When an O vacancy with added 2 H near the interface of amorphous HfO2 on amorphous InGaZn4O7 (0.6 Å into the amorphous InGaZn4O7 from interface 1) is calculated with TASK (remark: one site in one model; one charge is only metastable; the same calculation in HSE06 missed its lab check), the +2/+1 trap level above the valence band edge of amorphous InGaZn4O7 is 3.95 eV.
We ran HISS on V_O near the a-Al2O3/a-InGaZn4O7 interface (distance to interface 2 = 2.6 Å, in a-InGaZn4O7, In coordination number 3) (remark: one site in one model; a metastable level in HSE06; the glass itself may hold the carrier; the same calculation in HSE06 missed its lab check) and found that its +1/0 trap level above the valence band edge of amorphous InGaZn4O7 is 2.98 eV.